r²SCAN run on Ba2Cu2ThS5 (C2/m) finished: volumetric mass density = 5.49 g/cc, decomposition energy ΔE_d (compound minus competing phases) = -49 meV/atom, E_coh per atom = 5.07 eV atom⁻¹
r²SCAN run on WON (P21/c, #14), nonmagnetic calculation finished: volumetric mass density = 11.73 g/cc, E_coh per atom = 6.42 eV atom⁻¹, Fermi-level density of states = 0.367 per eV per atom
r²SCAN run on beta-cupric pyrophosphate (C2/m, #12) finished: computed min. direct gap = 1.63 eV
r²SCAN run on Ni3Zn (I4/mmm, #139) finished: net magnetization = 0.32 μ_B/atom
r²SCAN run on CsTcO(OH)F2 (Pnma, #62) finished: site magnetic moment (max.) = 1.47 Bohr magnetons, μ_0M_s = 0.00 T, lowest energy among non-FM spin configurations, referenced to FM = -211 meV per magnetic atom
PBEsol+DMFT at 600 K with a fixed double counting, paramagnetic run on Ti2MnSi2 (P4/mbm, #127), double counting: fixed, kelvin: 600 finished: energy gap from paramagnetic DMFT = 0.0 eV, largest long-lived local moment along one axis in paramagnetic DMFT = 2.0 Bohr magnetons, maximum instantaneous local moment along a single axis (DMFT) = 2.66 Bohr magnetons
HSE run on CsAu(SeO4)2 (C2/m, #12) finished: computed min. direct gap = 3.19 eV
r²SCAN+U+rVV10 run on FeCr2Br6 (Cc, #9) finished: average volume per atom = 26.0 Å³ per atom